- Zn3CrN4 in Pmn21: HSE06 calculated band gap E_g 2.12 eV
- Na8UO6 in R-3: HSE06 calculated band gap E_g 0.00 eV
- Na4Zr2Si3O12 in R-3c: HSE06 calculated band gap E_g 6.10 eV
- NaAgMoO4 in Pnma: HSE06 calculated band gap E_g 3.92 eV
- Ag2ZrF7 in C2/c: HSE06 calculated band gap E_g 0.76 eV
- C32H40N2O4 in P1: HSE06 calculated band gap E_g 3.85 eV
- Ce4C2IBr4 in C2/m: HSE06 calculated band gap E_g 0.00 eV
- Na5RhO5 in C2/m: HSE06 calculated band gap E_g 0.00 eV